| compound | functional | remark | result |
|---|---|---|---|
| Ta(110)–tetragonal zirconia-type HfO2(001) interface | r2SCAN+rVV10 with HSE06 band edges | - | n-SBH 1.63 eV |
| Pbam Pb3O4(100) on Fm-3m SrF2(111), fit 2 | r2SCAN+rVV10 | - | work per unit area to separate the interface into two free surfaces 0.447 J m⁻²; closest atomic contact across the interface 2.34 Å; interfacial dipole shift 0.380 eV |
| Li3TaO4(001) [C2/c] with a Re(10-10) [P6_3/mmc] overlayer | r2SCAN+rVV10 | - | closest atomic contact across the interface 2.06 Å; interfacial dipole shift 1.20 eV |
| HfO2(10-1) [P2_1/c] with a Sr2PdO3(001) [Immm] overlayer | r2SCAN+rVV10 | - | work per unit area to separate the interface into two free surfaces 1.19 J m⁻²; closest atomic contact across the interface 2.04 Å; interfacial dipole shift -2.21 eV |
| Na2O(110) [Fm-3m]/Si3Ge(112) [P-4m2] [diamond structure (110)] interface | r2SCAN+rVV10 with HSE06 band edges | - | valence band offset (Na2O relative to Si3Ge) -3.37 eV; conduction band offset (Na2O relative to Si3Ge) -0.603 eV |
| Immm Ti3B4(001) on Pnma YF3(010) | r2SCAN+rVV10 | this method failed a lab check: work of separation | work per unit area to separate the interface into two free surfaces 0.968 J m⁻² |
| Bi2Al4O9(100) [Pbam]/BaSnO3(110) [Pm-3m] interface | r2SCAN+rVV10 with HSE06 band edges | - | valence band offset (Bi2Al4O9 relative to BaSnO3) 0.108 eV; conduction band offset (Bi2Al4O9 relative to BaSnO3) 1.38 eV |
| film of Cu(110) [Fm-3m] on Ge2ON2(110) [Cmc2_1] | r2SCAN+rVV10 with HSE06 band edges | this method failed a lab check: a barrier's change between two metals on one substrate | n-SBH 2.03 eV; p-SBH 2.43 eV |